Calculated properties

* Zn<sub>3</sub>GaTi<sub>2</sub> (No. 166): PET-OMat-S (machine-learned potential) E<sub>form</sub> -0.3 eV/atom
* AlHfTi<sub>6</sub> (No. 164), 2/2 superlattice: PBEsol E<sub>form</sub> -0.1 eV/atom